monoclinic Ag2Se3TeY2 (No. 8) by HSE06 hybrid DFT => calculated least direct gap 1.51 eV, calculated band gap with spin-orbit coupling 1.47 eV, calculated least direct gap with spin-orbit coupling 1.47 eV
triclinic GeK2SSe2 (No. 2) by HSE06 hybrid DFT => calculated least direct gap 3.06 eV, calculated band gap with spin-orbit coupling 2.99 eV
triclinic C14H15AlBCl4NO2 (No. 2) by HSE06 hybrid DFT => calculated least direct gap 4.08 eV, calculated band gap with spin-orbit coupling 4.01 eV
tetragonal cesium sodium magnesium arsenide CsNaMg2As2 (No. 99) by HSE06 hybrid DFT => calculated least direct gap 1.50 eV, calculated band gap with spin-orbit coupling 1.33 eV
C14H15NO2 (P-1) by HSE06 hybrid DFT => calculated least direct gap 3.74 eV, calculated band gap with spin-orbit coupling 3.68 eV
FrRbAt2O6 (Pm) by HSE06 hybrid DFT => calculated least direct gap 2.99 eV, calculated band gap with spin-orbit coupling 2.07 eV, calculated least direct gap with spin-orbit coupling 2.07 eV
Cs3Ga2F9 (P63/mmc) by HSE06 hybrid DFT => calculated least direct gap 8.41 eV, calculated band gap with spin-orbit coupling 8.35 eV
KNaCo2Br8 (P1) by HSE06 hybrid DFT => calculated least direct gap 2.09 eV
triclinic C18H13Br3N2O (No. 2) by r2SCAN+rVV10 => calculated least direct gap 2.57 eV
Y4Sc2C3S3 (C2/c) by HSE06 hybrid DFT => calculated least direct gap 1.05 eV, calculated band gap with spin-orbit coupling 0.61 eV
CuF (I41/amd) by r2SCAN meta-GGA => calculated least direct gap 1.32 eV
monoclinic AgMoO6P (No. 14) by HSE06 hybrid DFT => calculated least direct gap 3.36 eV, calculated band gap with spin-orbit coupling 3.30 eV
trigonal GeMgSe2 (No. 164) by r2SCAN meta-GGA => calculated least direct gap 1.13 eV
cubic As8Mg3Si6 (No. 212) by r2SCAN meta-GGA => calculated least direct gap 2.01 eV
tetragonal Ag2AsCsO4 (No. 121) by HSE06 hybrid DFT => calculated least direct gap 3.05 eV, calculated band gap with spin-orbit coupling 2.41 eV
orthorhombic barium lanthanum oxide BaLa2O4 (No. 63) by HSE06 hybrid DFT => calculated least direct gap 4.06 eV, calculated band gap with spin-orbit coupling 4.00 eV
C4H7N3O5S (Cc) by HSE06 hybrid DFT => calculated least direct gap 4.82 eV, calculated band gap with spin-orbit coupling 4.80 eV
triclinic AgBr2GaI2 (No. 1) by r2SCAN+rVV10 => calculated least direct gap 2.89 eV, calculated band gap with spin-orbit coupling 2.70 eV
Sr2CoSbO6 (I4/mmm) by r2SCAN+U => calculated least direct gap 1.70 eV, calculated band gap with spin-orbit coupling 1.55 eV
monoclinic BaF6Ge2 (No. 15) by HSE06 hybrid DFT => calculated least direct gap 5.36 eV, calculated band gap with spin-orbit coupling 5.36 eV
C8H17N3O5 (P21) by r2SCAN+rVV10 => calculated least direct gap 5.20 eV
trigonal strontium indium plutonium chloride SrInPuCl6 (No. 163) by r2SCAN+U => calculated least direct gap 2.02 eV, calculated band gap with spin-orbit coupling 1.86 eV
monoclinic strontium manganese rhenium oxide Sr2MnReO6 (No. 14) by HSE06 hybrid DFT => calculated least direct gap 1.10 eV
monoclinic tin tantalum oxide SnTaO3 (No. 5) by HSE06 hybrid DFT => calculated least direct gap 0.11 eV, calculated band gap with spin-orbit coupling 0.00 eV
triclinic C8H18N2S (No. 2) by r2SCAN+rVV10 => calculated least direct gap 3.04 eV
C11H21N2O5P (P21) by HSE06 hybrid DFT => calculated least direct gap 5.44 eV, calculated band gap with spin-orbit coupling 5.40 eV
monoclinic gold oxide AuO (No. 14) by HSE06 hybrid DFT => calculated least direct gap 1.17 eV, calculated band gap with spin-orbit coupling 1.18 eV, calculated least direct gap with spin-orbit coupling 1.18 eV
orthorhombic bismuth indium tin telluride BiInSn2Te5 (No. 36) by HSE06 hybrid DFT => calculated least direct gap 1.43 eV, calculated band gap with spin-orbit coupling 0.80 eV, calculated least direct gap with spin-orbit coupling 0.80 eV
monoclinic CeO6Rb2Sb2 (No. 12) by r2SCAN+rVV10 => calculated least direct gap 1.97 eV, calculated band gap with spin-orbit coupling 1.89 eV
monoclinic copper aluminum tungsten oxide CuAlW2O8 (No. 13) by r2SCAN meta-GGA => calculated least direct gap 1.08 eV, calculated band gap with spin-orbit coupling 0.88 eV
triclinic AsNbO4 (No. 2) by HSE06 hybrid DFT => calculated least direct gap 3.38 eV, calculated band gap with spin-orbit coupling 3.37 eV
C2H6PONSCl2 (P-1) by HSE06 hybrid DFT => calculated least direct gap 5.34 eV, calculated band gap with spin-orbit coupling 5.15 eV